| compound | space group | case | method | result |
|---|---|---|---|---|
| ZrHfPbBaO6 | Pmmm | -2% axial strain in the [010] direction | r2SCAN | lattice constant a 4.184 Å; unit-cell parameter b 5.776 Å; lattice constant c 5.941 Å; theoretical density 8.214 g/cc; average distance from each atom to its closest neighbor 2.236 Å; shortest Pb–neighbor distance in the first coordination shell 2.888 Å |
| normal spinel zinc orthostannate | - | - | rigid-ion Morse (force field) | V/N 11.2 Å^3/atom |
| AlGa4InAs6 | R3 | - | PET-OMat-S+D3(BJ) (machine-learned potential) | G_VRH 35.74 GPa; isotropic Young's modulus in the Voigt–Reuss–Hill (VRH) scheme 90.36 GPa; C11 115.2 GPa; C12 45.95 GPa; C13 28.98 GPa; C33 136.2 GPa |
| LiPt2Ge | Fm-3m | - | LDA | V/N 13.3 Å^3/atom |
| Sn3ZnS4 | R-3m | - | PBEsol | DOS near EF (about ±0.2 eV) 0.048 states/eV per atom |
| Zn2Li2PAs | R3m | (0001) biaxial strain, ε = +3.6% | PBE | computed band gap 0.62 eV |
| Ga2V3C | P4132 | - | PBE | highest spin moment of any atom 0.000 μB |
| FeMg3F8 | Cmmm | - | TPSS | highest spin moment of any atom 3.416 μB |